Calculated properties

Cu2GaAsSe4 (I-42m), (100) surface, 14.2 Å film | N12-SX | theoretical band gap: 0.41 eV
Cd₂BaK₂Te₄(010) surface (C2/m, No. 12), 9.2 Å thick layer | hybrid DFT (HSE06) | conduction band minimum below the vacuum level: 2.73 eV
ZnFr₂F₅ (P4/mmm, No. 123), neutral missing F atom (VF) (6-fold site), 32-atom host supercell, chemical potentials taken from the elemental phases | DFT (r2SCAN) | defect formation energy: 0.59 eV
Al₇Cu₂Y₂La (C2/m, No. 12), neutral La-on-Al antisite defect (LaAl) (6-fold site), 36-atom host supercell, chemical potentials taken from the elemental phases | hybrid DFT (HSE06) (remark: doubtful: it includes the strain energy of another functional's geometry) | defect formation energy: 3.42 eV
AuPd₄W (Pmmm, No. 47) | hybrid DFT (HSE06) | theoretical band gap: 0.00 eV
ZrBi₂SrO₆ (R3, No. 146), neutral missing Zr atom (VZr), periodic cell with 40 atoms | hybrid DFT (HSE06) | theoretical largest gap near E_F: 2.026 eV | theoretical gap between the highest occupied and lowest unoccupied levels: 2.026 eV
Ca2MnBr6 (C2/m) | hybrid DFT (HSE06) | theoretical band gap: 4.60 eV
ZnSnO₂(010) surface (Pm, No. 6), 15.3 Å thick layer | HSE03 | theoretical min. direct gap: 1.967 eV
CoCrB(110) surface (Fmmm, No. 69), 3.5 Å thick layer | PBEsol+SOC (remark: doubtful) | vacuum work function: 4.25 eV
Fe2Co3Ni3B4 (Amm2) | DFT (r2SCAN) (remark: doubtful: it includes the strain energy of another functional's geometry) | formation energy referenced to the Amm2 phases of Co₅Ni₃B₄ and Fe₅Ni₃B₄: -4.838 meV atom⁻¹
CaMgAuIn (Cmc21), (010) surface, 10.4 Å film | DFT (r2SCAN) | vacuum work function: 2.80 eV
SnCa₄P(101) surface (P4/mmm, No. 123), 12.3 Å thick layer | HISS+SOC | vacuum work function: 2.07 eV
LiNa₂PSe₄(100) surface (I-4, No. 82), 14.2 Å thick layer | hybrid DFT (HSE06) | theoretical band gap: 2.54 eV
La3In2 (Immm), (010) surface, 3.7 Å film | MACE-MPA-0 (machine-learned potential) | surface energy σ: 0.93 J m⁻²
Al₅W (P6₃22, No. 182), Ge substitutional on Al (GeAl) (site 1 of 3), 1 out of 40 | hybrid DFT (HSE06) | near-Fermi-level density of states (DOS, window half-width ≈ 0.4 eV): 0.164 states/eV per atom
Ni₅Pd₅Pt₂Fe₄ (Cm, No. 8) | DFT (r2SCAN) | near-Fermi-level density of states (DOS, window half-width ≈ 0.4 eV): 0.659 states/eV per atom | spin polarization around the Fermi energy: -59.85 % | largest single-site spin moment (m_max): 3.393 Bohr magnetons